## K2Al2SSe3 (P3m1)
PET-OMAD-S+D3(BJ) (machine-learned potential) results
remark: without LO-TO splitting
top zone-centre optical mode: 638 cm-1

## manganese sulfide Mn3S4 (Fd-3m)
PET-OMat-S (machine-learned potential) results
remark: not the ground state
incompressibility: 22 GPa

## SrBaHfTiO6 (P4/mmm)
DFT (r2SCAN) results
volume: 13 A^3/atom

## cesium strontium bromide CsSrBr3 (Pnma)
DFT-LDA results
ΔH_f: -2.5 eV/atom

## ScTaSbP (P-6m2), P-6m2 order with 30% unlike pairs
MACE-MPA-0 (machine-learned potential) results
volume: 20 A^3/atom

## 4H-SiC (P63mc), started as P63mc
DFT (PBE) results
energy per atom referenced to the P3m1 structure: -0.33 meV per atom

## Al4PSbAs2 (I-4), +1.6% biaxial strain in the (001) plane
GFN1-xTB (tight binding) results
volume: 23 A^3/atom

## Ti4Si3Ge (P2/m)
PET-MAD-S 1.6 (machine-learned potential) results
remark: without LO-TO splitting
top zone-centre optical mode: 395 cm-1